Computed values

At the TASK level, V_O + N near the interface of a-Al₂O₃ on bixbyite In₂O₃(001) (at a depth of 4.7 Å from interface 1 in bixbyite In₂O₃) (remark: one site in one model; one charge is only metastable; the passivant doesn't stay bonded at the defect; the defect moves or rebonds away from this site; includes a wider rearrangement of the stack; the same calculation in HSE06 missed its lab check) shows a transition level above valence band of bixbyite In2O3 (+5/+4) of -0.97 eV.